Ba2PCl [No. 166], [1-100] axis strained uniaxially by +3% | HSE06@PBE | calculated minimum direct energy gap 1.653 eV
ordered SnZr0.5Ti0.5O3 [No. 25], at the lattice parameters of Pb2ZrTiO6 | HSE06 | calculated minimum direct energy gap 2.699 eV
rock-salt LiBr [Fm-3m], at 1 GPa | GW (G₀W₀@PBE) | calculated minimum direct energy gap 7.309 eV; vs experiment: LiBr (rock salt, Fm-3m) at ambient pressure: band gap 7.6 eV (mostly low-temperature values)
perovskite KZnF3, uniaxially strained by -2.25% along [001], zero transverse strain | GW (G₀W₀@PBE) | calculated minimum direct energy gap 9.138 eV
ordered Cs0.5Li0.5Ta0.5Nb0.5O3 [No. 160] | HSE06@PBE | calculated minimum direct energy gap 4.419 eV
ordered ZnS0.75Se0.25 [No. 156] | HSE06@PBE | calculated minimum direct energy gap 2.745 eV
BaAl2ZrO6 (barium aluminum zirconium oxide) [No. 11], at the lattice parameters of BaAl2TiO6 | HSE03 | calculated minimum direct energy gap 4.040 eV
SnSi5 [P3m1] | r2SCAN | calculated minimum direct energy gap 0.604 eV
KBiTi2O6 (potassium bismuth titanium oxide) [No. 121] | HSEsol | calculated minimum direct energy gap 3.550 eV; vs experiment: K0.5Bi0.5TiO3 (alloy, P4mm): optical gap 3.01 eV (ceramic, direct-gap Tauc plot, UV-visible Tauc plot)
ordered CdS0.75Se0.25 [No. 156] | TPSS | calculated minimum direct energy gap 0.876 eV
ordered Ta1.5Nb0.5O5 [No. 6] | PBE0 | calculated minimum direct energy gap 4.789 eV
ZrSSe, sheet | rev-vdW-DF2 | calculated minimum direct energy gap 1.237 eV